Simulation summary

| compound | symmetry | system | theory | result |
|---|---|---|---|---|
| orthorhombic HoTaO3 | Ima2, no. 46 | temperature: 300 | Boltzmann equation in PET-OMat, on a structure that the potential relaxed and DFT didn't | mean LTC at 300 K (phonon Boltzmann equation, machine-learned force field) 16.11 W m-1 K-1; lattice thermal conductivity (LTC) along the highest-LTC direction, MLFF-based BTE, 300 K 23.28 W m-1 K-1; phonon thermal conductivity κph in the direction where it is lowest, from the Boltzmann equation with an ML potential at 300 K 5.27 W m-1 K-1; max/min LTC anisotropy at 300 K (MLIP-BTE) 4.42; average lattice thermal conductivity without isotope scattering at 300 K from the Boltzmann transport equation with a machine-learned interatomic potential 16.13 W m-1 K-1; phonon ⟨Γ/ω⟩ at 300 K (MLIP, BTE) 0.90 % |
| ZrCuSiAs-type LaZnAsO | - | temperature: 300 | HSE | BTE-predicted c-direction phonon thermal conductivity κph at 300 K in HSE06 2.95 W m-1 K-1 |
| Zn2NF | Pna21 | - | r²SCAN | volume 16.2 Å³ per atom |
| hexagonal ScTa3O6 | P63/mcm, no. 193 | - | r²SCAN | compression modulus 185 GPa |